First-principles data

compound	space group	functional	electronic density of states near the Fermi level (within about 0.4 eV) [states/eV per atom]
MgFe6P4	P-6m2	MS2	0.651